Computed values

MoCuO$_{4}$-III (P$\bar{1}$) was studied in r2SCAN meta-GGA, where its percent change in lattice parameter a per 1% change in volume equals 0.54, its per cent change in b-axis length for a unit-cell volume change of 1 per cent equals 0.17 and its Δc/c (%) per 1% ΔV/V equals 0.46. C40 TaSi$_{2}$ (P6$_{2}$22) was studied in r2SCAN meta-GGA, where its percent change in lattice parameter a per 1% change in volume equals 0.37 and its Δc/c (%) per 1% ΔV/V equals 0.26. orthorhombic LuLaO$_{3}$ was studied in r2SCAN meta-GGA, where its percent change in lattice parameter a per 1% change in volume equals 0.29, its per cent change in b-axis length for a unit-cell volume change of 1 per cent equals 0.43 and its Δc/c (%) per 1% ΔV/V equals 0.29. Within r2SCAN meta-GGA, Sn$_{3}$NiBa (I4mm) is found to have a percent change in lattice parameter a per 1% change in volume of 0.33 and a Δc/c (%) per 1% ΔV/V of 0.34. Within r2SCAN meta-GGA, ψ-In$_{2}$Au$_{3}$ is found to have a percent change in lattice parameter a per 1% change in volume of 0.29 and a Δc/c (%) per 1% ΔV/V of 0.41. Within r2SCAN meta-GGA, Nb$_{7}$BaO$_{9}$ (P4/mmm) is found to have a percent change in lattice parameter a per 1% change in volume of 0.29 and a Δc/c (%) per 1% ΔV/V of 0.42. Within r2SCAN meta-GGA, Pt$_{2}$MgCa$_{2}$ (Immm) is found to have a percent change in lattice parameter a per 1% change in volume of 0.25, a per cent change in b-axis length for a unit-cell volume change of 1 per cent of 0.25 and a Δc/c (%) per 1% ΔV/V of 0.50. Within r2SCAN meta-GGA, Hf$_{5}$Ga$_{2}$N$_{3}$ (R$\bar{3}$m) is found to have a percent change in lattice parameter a per 1% change in volume of 0.32 and a Δc/c (%) per 1% ΔV/V of 0.37. MnFeGe (P-3m1) was studied in r2SCAN meta-GGA, where its percent change in lattice parameter a per 1% change in volume equals 0.17 and its Δc/c (%) per 1% ΔV/V equals 0.66. Within r2SCAN+rVV10, alpha-As$_{2}$Te$_{3}$ (C2/m) is found to have a percent change in lattice parameter a per 1% change in volume of 0.51, a per cent change in b-axis length for a unit-cell volume change of 1 per cent of 0.08 and a Δc/c (%) per 1% ΔV/V of 0.39. Within r2SCAN+rVV10, ScSbS$_{3}$ (P2$_{1}$/m) is found to have a percent change in lattice parameter a per 1% change in volume of 0.14, a per cent change in b-axis length for a unit-cell volume change of 1 per cent of 0.14 and a Δc/c (%) per 1% ΔV/V of 0.72. Within r2SCAN meta-GGA, MgAg$_{2}$SiS$_{4}$ (I$\bar{4}$2m) is found to have a percent change in lattice parameter a per 1% change in volume of 0.34 and a Δc/c (%) per 1% ΔV/V of 0.33. Within r2SCAN meta-GGA, Al$_{2}$CuMg (Cmcm) is found to have a percent change in lattice parameter a per 1% change in volume of 0.35, a per cent change in b-axis length for a unit-cell volume change of 1 per cent of 0.35 and a Δc/c (%) per 1% ΔV/V of 0.30. Within r2SCAN+rVV10, hexagonal Ge2Sb2Te5 (P-3m1) is found to have a percent change in lattice parameter a per 1% change in volume of 0.15 and a Δc/c (%) per 1% ΔV/V of 0.70. alpha-Hf$_{2}$O$_{9}$P$_{2}$ was studied in r2SCAN meta-GGA, where its percent change in lattice parameter a per 1% change in volume equals 0.49, its per cent change in b-axis length for a unit-cell volume change of 1 per cent equals -0.01 and its Δc/c (%) per 1% ΔV/V equals 0.74. Within r2SCAN meta-GGA, DyRh4B4 (P42/nmc) is found to have a percent change in lattice parameter a per 1% change in volume of 0.33 and a Δc/c (%) per 1% ΔV/V of 0.34.